Calculated properties

m-HfO₂, Ba_Hf–C_O complex, charge +1, spin 1/2, on the O site with 3 Hf at a mean 2.08 Å, about C1 symmetry, nucleus: Hf with 7 O at 2.03 to 2.24 Å and 1 C at 2.46 Å, 2.46 Å from the atom with the most spin
functional: DD-PBE0 on HSE06 geometries
remark: this charge is never the stable one; the isotropic part lacks core polarization
Hf-177 isotropic HFCC: -13.6 MHz
dipolar ¹⁷⁷Hf hyperfine coupling constant T (A∥ = a_iso + 2T): 2.20 MHz